{"compound": "Ge dangling bond (backed by two Si and one Ge) with added OH near the interface of SiO2 on relaxed Si0.5Ge0.5(001)", "system": "located in Si0.5Ge0.5, interface 2 at a distance of 0.5 Å", "method": "DFT (r2SCAN)", "remark": "one site in one model; the site was built around H, so may be tight; a lower structure may be missing; the passivant doesn't stay bonded at the defect; the defect moves or rebonds away from this site; its rebonding leaves an atom further out short of a bond; its depth differs with its charge; not checked against measurements", "E_b (positive if bound) relative to an isolated OH radical at fixed charge -1 [eV]": 2.57}